crystal & case & functional & remark & result \\
\hline
reaction Ti(CH3CH(CH3)O)2(NH)* → Ti(CH3CH(CH3)O)2N* + H* on N/Ti-terminated TiN(100) & - & optB88-vdW//rev-vdW-DF2 & the same calculation in rev-vdW-DF2 missed its lab check & activation energy from the adsorbed reactant 1.26 eV \\
the reaction Ru(PF3)5* → Ru(PF3)4* + PF3* on Ru(0001) precovered with 2.5 I per nm² & 1.59 nm² cell & optB88-vdW//rev-vdW-DF2 & the same calculation in rev-vdW-DF2 missed its lab check on clean surfaces' barriers; the layer has a lower arrangement that the search missed; the search may have missed a lower arrangement of the layer; the saddle is mainly another motion than the bond's breaking; a reactant or product has no intact minimum; further bonds break past the saddle & activation energy from the adsorbed reactant 0.50 eV; apparent activation energy relative to the gas-phase reactant -0.47 eV \\